Ge3Si [Pmm2], (010) surface, 19.5 Å film, hydrogen-capped
functional: PBEsol
valence band maximum below the vacuum level: 4.13 eV

orthorhombic Ag₂BaSe₂SiTe₂ [Fmm2], (110) slab, 7.3 Å slab
functional: rMS-RPBEl
remark: doubtful: it includes the strain energy of another functional's geometry
surface energy σ: 0.07 J/m2

tetragonal IrMo [P4/mmm], (110) slab, 9.7 Å slab
functional: PBEsol
surface energy σ: 3.56 J/m2

orthorhombic BeCsF₃ [P2₁2₁2₁], (001) slab, 6.5 Å slab
functional: PBEsol
mean nearest-neighbour (NN) spacing: 1.823 Å
film thickness measured between the outermost atomic centers: 3.949 Å
minimum interatomic distance: 1.511 Å

monoclinic AuLa₂Rh₂ [P2/m]
functional: MACE-MPA-0 (machine-learned potential)
V/N: 23.5 Å³ per atom

wolframite-type GaTaO4 [P2/c], (010) surface, 16.7 Å film
functional: LDA
conduction band minimum below the vacuum level: 4.65 eV

tetragonal Co₄Ge₆Zr [I4̄2m]
functional: PBEsol
remark: without LO-TO splitting
ω_max(Γ): 337 1/cm

rhombohedral CMn₂Zn [R3m]
functional: r²SCAN
remark: doubtful
wavenumber of the lowest-lying optical phonon at the Brillouin zone centre (negative if imaginary): 109.0 1/cm

wurtz-stannite Cu₂MnSe₄Si, cobalt-on-copper substitution, 1-in-8 replacement
functional: HSE06
length of lattice vector a: 7.952 Å
cell parameter along the b axis: 6.835 Å
cell parameter along the c axis: 6.542 Å
average distance from the dopant site to its 4 nearest neighbors: 2.455 Å
ΔV_atom/V_atom: 0.178 %

orthorhombic CoSiZr [Pnma], (010) slab, 7.6 Å slab
functional: HSE06
calculated band gap: 0.00 eV

cubic strontium yttrium oxide [Fd3̄m]
functional: r²SCAN
length of lattice vector a: 9.779 Å

monoclinic Cs₂GeSe₃ [C2/m], antimony-on-selenium substitution (site 1 of 3), 1-in-18 replacement
functional: HSE06
calculated maximum bandgap in the neighbourhood of the Fermi energy: 1.459 eV
calculated HOMO-LUMO energy gap ΔE_HL: 1.459 eV
net spin magnetisation per cell: 1 μ_B
highest spin magnetic moment among all atomic sites: 0.371 μ_B